First-principles data

r2SCAN+rVV10 run on 180° domain wall on (010) in ferroelectric orthorhombic Pca2_1 HfO2 with Si substituted for Hf at the wall, Pbca-like wall, tetragonal mode reversed, polar layers in registry, charge state 0, defect at (0, 0, 0) in the nonpolar parent cell, one defect per 53 Å² of wall finished: min. Si bond length (most stable DW site) = 1.68 angstrom, net Bader charge of Si at its preferred position at the wall = 3.27 e, d_min(Si) in the preferred domain = 1.68 angstrom, Bader charge on Si in the energetically favored domain = 3.27 e
r2SCAN+rVV10 run on silicon replacing hafnium paired with a vacancy of oxygen at the 180-degree domain wall on (010) in polar orthorhombic (Pca21) Hf0.5Zr0.5O2, with the tetragonal pattern reversed and the polar layers in register, which is locally Pbca, cations ordered in planes that alternate along c, charge 0, defect at (0, 0, 0) and (0.25, -0.25, 0.25) of the non-polar parent's cell, 3-fold O site, one defect per 53 Å² of wall finished: min. Si bond length (most stable DW site) = 1.67 angstrom, net Bader charge of Si at its preferred position at the wall = 3.30 e, d_min(Si) in the preferred domain = 1.67 angstrom, Bader charge on Si in the energetically favored domain = 3.30 e
r2SCAN+rVV10 run on wurtzite GaN with Si replacing Ga at the 180° domain wall on (10-10), zigzag IDB* wall, defect charge q = +1, A_wall = 99 Å² per defect finished: min. Si bond length (most stable DW site) = 1.77 angstrom, net Bader charge of Si at its preferred position at the wall = 3.15 e, d_min(Si) in the preferred domain = 1.78 angstrom, Bader charge on Si in the energetically favored domain = 3.14 e
r2SCAN+rVV10 run on Si in place of Zr at the 180° domain wall on (100) in polar orthorhombic (Pca21) ZrO2, with the tetragonal pattern reversed and the polar layers in register, charge 0, defect at (0, 0, 0) of the non-polar parent's cell, one defect per 51 Å² of wall finished: min. Si bond length (most stable DW site) = 1.64 angstrom, net Bader charge of Si at its preferred position at the wall = 3.27 e, d_min(Si) in the preferred domain = 1.67 angstrom, Bader charge on Si in the energetically favored domain = 3.30 e